Computed values

When an O atom (bonded to 2 In and 1 Zn; 3.55 Å from the defect) at interstitial H (charge -1; as a hydroxyl; nearest metals Zn at 2.5 Å, Zn at 2.6 Å, Ga at 2.6 Å, Zn at 2.7 Å and Zn at 3.0 Å) in a-In–Ga–Zn–O with cation ratio In:Ga:Zn = 5:1:6 is calculated with r2SCAN meta-GGA (remark: not checked against measurements; a learned potential made the glass; it may ionize in a larger cell; metals trap two of the electrons, and in HSE06 such forms are almost never as stable as charge +1; includes a lasting rearrangement of the glass; without the cell's charged background, about 0.2 eV higher per unit of positive charge; with the core hole its sign may differ), the initial-state O 1s binding-energy shift (relative to its element's mean in the defect-free film) is -0.49 eV and the initial-state O 1s binding-energy shift (relative to the same atom without the defect) is 0.11 eV.
We ran r2SCAN meta-GGA on an O atom (bonded to 2 In and 1 Ga; 3.97 Å from the defect) at interstitial H (charge -1; as H on metal; nearest metals In at 1.9 Å, In at 1.9 Å, Zn at 2.3 Å, In at 2.7 Å and Ga at 3.3 Å) in a-In–Ga–Zn–O with cation ratio In:Ga:Zn = 3:2:1 (remark: not checked against measurements; a learned potential made the glass; usually not the lowest form at this charge; without the cell's charged background, about 0.2 eV higher per unit of positive charge; with the core hole its sign may differ) and found that its initial-state O 1s binding-energy shift (relative to its element's mean in the defect-free film) is 0.01 eV and its initial-state O 1s binding-energy shift (relative to the same atom without the defect) is -0.09 eV.